Calculated properties

Calculations on thermal ALD of MoSi2 on Mo/Si-terminated tetragonal MoSi2(110) from Mo((CH3)3CN)2(N(CH3)2)2, then SiCl4, then H2 (doses: 10 Pa for 2 s then 100 Pa for 10 s then 100 Pa for 10 s, with 5 s purges) with a mean-field microkinetic model on RPBE//rev-vdW-DF2 (worse than guessing on published processes) (remark: this model missed its lab check; growth from the precursor alone may be false; the model has no sink for the precursor's carbon, so any that stays limits growth; some by-products' volatility is assumed; saturation is unsure, as dense layers rebuild the surface; etching; that may be false, as this functional puts deposition too far uphill; etching may be this functional's error) yield a net growth per cycle (GPC) of Mo at 400 °C of -0.61 atoms/nm² and a net growth per cycle (GPC) of Si at 400 °C of -1.2 atoms/nm².
With a mean-field microkinetic model on RPBE//rev-vdW-DF2 (worse than guessing on published processes), we obtain for Mo deposition on an Mo(111) substrate by thermal ALD with sequential exposures to MoO2Cl2 and then H2O (doses: 10 Pa for 2 s then 100 Pa for 10 s, with 5 s purges) (remark: this model missed its lab check; a real surface may go on oxidising; saturation is unsure, as dense layers rebuild the surface; no growth of Mo, with solid MoO2 favoured; that may be false, as this functional puts deposition too far uphill; not yet steady) a net growth per cycle (GPC) of Mo at 200 °C of 0.00 atoms/nm².